Simulation summary

With r²SCAN ΔSCF on r²SCAN+rVV10 geometries, we obtain for a B atom (in BF2; bonded to 2 F, and to Ge of the surface) of reacted BF3 (split into BF2 (on Ge) and F (on Si)) on Si0.5Ge0.5(100)-p(2×2) (clean, asymmetric-dimer model) (coverage 0.82 × 10¹⁴ cm⁻²) (remark: not checked against measurements; one random arrangement of the alloy; other products may be lower; less sure, as electrons probably drifted into a level that the hole pulls down) a core-level B 1s binding-energy shift (relative to B bonded to 3 F in gaseous BF3) of -5.39 eV and a final-state (screening) part of the B 1s shift (relative to B bonded to 3 F in gaseous BF3) of -4.35 eV. Calculations on a B atom (in BCl2; bonded to 2 Cl, and to O of the surface) of reacted BCl3 (split into BCl2 (on O) and CH3Cl (with CH3 from the slab, with no bond to the surface)) on (101) face of alpha-cristobalite (SiO2) bearing 4.9 OCH3 groups per square nanometer (coverage 0.61 × 10¹⁴ cm⁻²) with PBEsol ΔSCF on r²SCAN+rVV10 geometries (remark: not checked against measurements; other products may be lower) yield a core-level B 1s binding-energy shift (relative to B bonded to 3 Cl in gaseous BCl3) of -1.92 eV.